DFT results

| crystal | space group | case | theory | remark | result |
|---|---|---|---|---|---|
| KCr3O8 | P-1 | neutral Cr vacancy (4-fold site), 36-atom cell | r²SCAN+rVV10 | - | M_tot per cell 5 Bohr magnetons; maximum local spin moment 2.369 Bohr magnetons |
| (010)-oriented monoclinic CsMgTlTe2 surface | C2/m, monoclinic | film 4.7 angstroms in thickness | HSE06 hybrid DFT | - | electron affinity 1.48 eV |
| TiPd3 | I4/mmm | Au substituting for Pd (site 2 of 2), 1 in 24 | HSE06 hybrid DFT | - | density of states within about 0.4 eV of the Fermi energy 0.326 states/eV per atom |
| tetragonal ordered MnAl0.75Ga0.25Ge | I4mm, tetragonal | - | r2SCAN meta-GGA | - | K_0 105 GPa |
| (100)-oriented tetragonal Li2EuGeS4 surface | I-42m, tetragonal | film 16.2 angstroms in thickness | HSE06 hybrid DFT | doubtful: it includes the strain energy of another functional's geometry | γ_surf 0.41 J m-2 |
| Bi2Sb4S4Te5 | - | Sn substituting for Bi (next to 2 S and 4 Te) in a sheet, 1 in 4 | HISS | doubtful | M_tot per cell 1 Bohr magnetons |
| CrZn4 | - | slab model of the (110) surface, roughly 13 Å in thickness, a {210} face of the cubic parent, outermost zinc substituted with copper | DFT (PBEsol) | - | magnetic moment 0.70 Bohr magnetons per atom |
| (10-10)-oriented trigonal Ni2AuCuSn4 surface | P-3m1, trigonal | film 3.5 angstroms in thickness | GAM | - | density of states within about 0.2 eV of the Fermi energy 0.635 states/eV per atom |
| (010)-oriented orthorhombic ordered In0.8Ga0.2Te surface | Immm, orthorhombic | film 12.3 angstroms in thickness | HISS | - | vacuum work function 4.56 eV |
| Mg3MnO4 | Cmmm | Ni substituting for Mn, 1 in 8 | HSE06 hybrid DFT | doubtful: it includes the strain energy of another functional's geometry | ΔE_sub 0.66 eV |
| tetragonal ordered Sc0.5Al0.5N | P-4m2, tetragonal | - | r²SCAN0 | - | theoretical bandgap 4.32 eV |
| (100)-oriented orthorhombic CdHg2S3 surface | Imm2, orthorhombic | film 8.3 angstroms in thickness | r2SCAN meta-GGA | - | ionisation energy 5.95 eV |
| monoclinic VHf2Se2S4 | C2/m, monoclinic | - | rVV10 | - | ΔH_f -1.27 eV atom⁻¹ |
| monoclinic Ga3Al3P4As2 | Pm, monoclinic | neutral point defect Vac_Ga (next to 4 P), 24-atom host supercell, chemical potentials taken from the elemental phases | r2SCAN meta-GGA | - | formation enthalpy 4.75 eV |
| layered perovskite Sr2RuO4 | - | point defect Sb_Ru, 1/5 substitution | PBEsol+DMFT | - | largest local d moment surviving at long times in the paramagnet 0.842 Bohr magnetons; maximum equal-time d-shell moment 1.661 Bohr magnetons |
| (100)-oriented tetragonal YCo2Si2 surface | I4/mmm, tetragonal | film 5.7 angstroms in thickness | HSE06 hybrid DFT | - | vacuum work function 4.03 eV |
| monoclinic MgZrAu6 | C2/m, monoclinic | - | r²SCAN+SOC | - | density of states within about 0.4 eV of the Fermi energy 0.347 states/eV per atom |
| rhombohedral Mg2HfSnO6 | R3, rhombohedral | - | RS-DDH | - | theoretical largest spacing between adjacent energy levels near the Fermi level 6.644 eV; theoretical E_LUMO − E_HOMO 6.644 eV |
| RbGaSbH | P3m1 | (11-20) surface, 4.4 Å film | N12 | doubtful: it includes the strain energy of another functional's geometry | γ_surf 0.27 J m-2 |
| IrBiSe | P213 | Sn substituting for Bi, 1 in 8 | r²SCAN+rVV10 | doubtful | ΔE_sub 0.07 eV |
| AgSbTe2 | C2/m | (010) surface, 6.5 Å film | DFT (PBEsol) | - | vacuum work function 4.64 eV |
| (010)-oriented orthorhombic NiSn2 surface | Pnma, orthorhombic | film 8.0 angstroms in thickness | HSE06 hybrid DFT | - | theoretical bandgap 0.00 eV |
| (010)-oriented orthorhombic AuSnInSe3 surface | Cmcm, orthorhombic | film 13.9 angstroms in thickness | HISS+SOC | doubtful: it includes the strain energy of another functional's geometry | γ_surf 0.15 J m-2 |
| hexagonal Ti4C3S | P63/mmc, hexagonal | point defect F_C (site 2 of 2), 5.56% F doping | r2SCAN meta-GGA | - | unit cell dimension a 3.144 Å; lattice constant c 21.26 Å; mean dopant-site bond length (CN = 6) 2.369 Å; relative variation of the volume per atom 0.744 % |
| (010)-oriented orthorhombic La2IrPd surface | Amm2, orthorhombic | film 7.9 angstroms in thickness | DFT (PBEsol) | - | γ_surf 1.17 J m-2 |
| tetragonal ZrTi2Pd4Sb4 | I-42m, tetragonal | - | PET-MAD-S 1.6 (machine-learned potential) | - | ΔH_f -0.67 eV atom⁻¹ |
| tetragonal YZn2Ga2 | P4/nmm, tetragonal | neutral point defect Vac_Ga (4-fold site), 30-atom host supercell, chemical potentials taken from the elemental phases | vdW-DF2 | doubtful: it includes the strain energy of another functional's geometry | formation enthalpy -0.20 eV |
| orthorhombic Cs2PdTeSe | Pmc21, orthorhombic | - | r2SCAN meta-GGA | - | cell volume per atom 35.6 Å3/atom |
| Mn2Ni5Ge | Pbam | - | DFT (PBEsol) | - | unit cell dimension a 5.005 Å; b 9.942 Å; lattice constant c 3.634 Å |
| rhombohedral Ba2Au6ZnGa | R-3m, rhombohedral | point defect Al_Ga, 1/4 substitution | DFT (PBEsol) | - | density of states within about 0.4 eV of the Fermi energy 0.407 states/eV per atom |
| monoclinic C2BiO3 | C2/m, monoclinic | neutral point defect Vac_C, 36-atom host supercell, chemical potentials taken from the elemental phases | PBEsol+D3(BJ) | doubtful: it includes the strain energy of another functional's geometry | formation enthalpy 0.72 eV |
| monoclinic ZrTi2SnSe8 | P2/m, monoclinic | 2D sheet, number of layers: 2 | HSE06+D3(BJ) | - | electron affinity 5.61 eV |